crystal & symmetry & functional & result \\
\hline
CaV₃O₅ & P2₁/m & r²SCAN+U & K/G 1.93; longitudinal elastic wave velocity (vl) 7.83 km/s; shear sound velocity 4.34 km/s; mean sound velocity vm 4.83 km/s; θD 656 K; κL,min 1.9 W/mK \\
CaCu₂O₃ & Pmmn & HSE06 hybrid DFT & calculated minimum vertical gap between the valence and conduction bands 3.50 eV \\
K₆TeO₆ & R3̄ & r²SCAN shifted to the HSE06 gap & long-wavelength refractive index 1.69; ε∞ 2.85; index of refraction n for 589 nm light 1.72; double refraction at long wavelengths 0.024; birefringence at 589 nm 0.029; constringence 29 \\
Rh₃ZnIn₃ & R3̄m & r2SCAN meta-GGA & ⟨q_Bader⟩(Rh) -0.72 e; ⟨q_Bader⟩(Zn) 0.39 e; ⟨q_Bader⟩(In) 0.59 e \\
AgAl₄ & R3̄m & r2SCAN meta-GGA & mean atomic volume 16.2 Å^3/atom \\
Yb₄MgPd & F4̄3m & r2SCAN meta-GGA & Fermi-level DOS projected onto Yb 5d orbitals (per eV per Yb atom) 0.79; Fermi-level DOS projected onto Yb 4f orbitals (per eV per Yb atom) 0.53; Fermi-level DOS projected onto Pd 4d orbitals (per eV per Pd atom) 0.11 \\
Li₂FeTeO₆ & P1 & r²SCAN+U & shortest Fe–O bond length 1.85 angstrom; shortest Te–O bond length 1.87 angstrom; shortest Li–O bond length 1.94 angstrom \\
GaUCl₆ & C2/m & HSE06 hybrid DFT & calculated minimum vertical gap between the valence and conduction bands 2.26 eV \\
Ba₂Y₂Zn₈O₁₃ & Cm & HSE06 hybrid DFT & calculated minimum vertical gap between the valence and conduction bands 3.21 eV; calculated Eg^SOC 3.21 eV \\
FeCo₇Ni₂ & P1̄ & r²SCAN with spin–orbit coupling & magneto-crystalline anisotropy energy density K_MCA 0.90 MJ/m³; magnetic anisotropy energy (MAE) 0.061 meV per magnetic atom; anisotropy field 1.2 T; hardness parameter κ 0.58; theoretical maximum energy product 671 kJ/m³; μ₀M_spin 1.84 T \\
RbHgAsCl₆ & P312 & r²SCAN+rVV10 & per-atom electron population of the occupied Rb(4p) states 6.0; centre of gravity of the occupied Rb 4p states with respect to the top of the valence band -8.98 eV; per-atom electron population of the occupied Hg(5d) states 10; centre of gravity of the occupied Hg 5d states with respect to the top of the valence band -5.34 eV; per-atom electron population of the occupied As(4s) states 2.0; centre of gravity of the occupied As 4s states with respect to the top of the valence band -8.87 eV \\
SmYbSe₃ & Cmcm & r²SCAN+rVV10 & unscreened Drude plasma frequency ħω_p 0.57 eV; lowest principal unscreened plasma frequency 0.37 eV; lowest bulk plasmon energy 17.53 eV; total solar absorptance of an opaque surface 76 %; visible light transmittance of a 10 nm film 71 %; hyperbolic bandwidth 0.00 eV \\
Ba2CaBi2CuF14 & C2/c & r2SCAN meta-GGA & absolute value of the spin moment μS at the Cu site (SOC included) 0.77 Bohr magnetons; total ms (with SOC) 1.00 μB per formula unit \\
Y2RuZn & Fm-3m & r2SCAN meta-GGA & absorptive part of the interband relative permittivity at 0.5 eV 64; absorptive part of the interband relative permittivity at 0.75 eV 35; absorptive part of the interband relative permittivity at 1 eV 14; absorptive part of the interband relative permittivity at 1.25 eV 18; absorptive part of the interband relative permittivity at 1.5 eV 14; absorptive part of the interband relative permittivity at 2 eV 13 \\
ordered VGa₀.₇₅Al₀.₂₅ & Pm & r2SCAN meta-GGA & maximum sphere-projected spin moment 1.68 Bohr magnetons; energy difference E_non-AM − EAM between the most stable non-altermagnetic and altermagnetic orders -61 meV per magnetic atom \\
Cs3LiMg2Br8 & P-3m1 & r²SCAN with spin–orbit coupling & SOC-induced valence-band spin splitting 0.00 meV; coefficient α of the SOC-induced valence-band spin splitting 0.00 eV Å; conduction-band spin splitting Δc 0.00 meV; k-linear conduction-band spin-splitting coefficient 0.00 eV Å \\